LaI2F in P63/mmc by r2SCAN+rVV10 shifted to the HSE06 gap -> RI at 589 nm (polarization ⊥ c) 2.14, index of refraction for c-polarized light (589 nm) 2.21
RbCoCrF6 in C2/m by r2SCAN+U shifted to the HSE06 gap -> RI at 589 nm (7° from the c axis) 1.50, n(589 nm) nearly ⊥ bc 1.52, b-axis refractive index at 589 nm 1.52
K3Y(BO3)2 in Pnnm by r2SCAN shifted to the HSE06 gap -> refractive index na at 589 nm 1.62, b-axis refractive index at 589 nm 1.65, index of refraction for c-polarized light (589 nm) 1.65
NaCo3(HAsO4)2(AsO4) in C2/c by r2SCAN+U shifted to the HSE06 gap -> n(589 nm) nearly ⊥ bc 1.80, RI at 589 nm (8° from the c axis) 1.82, b-axis refractive index at 589 nm 1.85
C2H8N4O3 in P21/c by r2SCAN+rVV10 shifted to the HSE06 gap -> index of refraction at 38° to the a-axis for a wavelength of 589 nm 1.56, b-axis refractive index at 589 nm 1.56, RI at 589 nm (39° from the c axis) 1.70
Na5AgP2 in P63/mmc by r2SCAN shifted to the HSE06 gap -> RI at 589 nm (polarization ⊥ c) 2.78, index of refraction for c-polarized light (589 nm) 4.10
CsNaTiBr6 in P312 by r2SCAN+rVV10 shifted to the HSE06 gap -> RI at 589 nm (polarization ⊥ c) 2.00, index of refraction for c-polarized light (589 nm) 1.97
C12H12ClN3O5 in P-1 by r2SCAN+rVV10 shifted to the HSE06 gap -> RI at 589 nm (20° from the c axis) 1.51, index of refraction at 40° to the a-axis for a wavelength of 589 nm 1.87, refractive index at 589 nm in a direction 42° from the b axis 2.66